First-principles data

At the r2SCAN+rVV10 level, the etch step (*Si)SiF3 + HF(g) + H2O(g) → *SiH + H2O(g) + SiF4(g) (HF breaking the last Si-Si back bond, with H2O as the proton's relay) on Si(111) surface with each topmost Si atom bonded to one H atom (simulation cell of 1.15 nm²) (remark: its k-points omit Γ, so the gap may be too wide) shows a slab LUMO energy vs. vacuum after reaction, with any gas-phase product removed of -3.62 eV.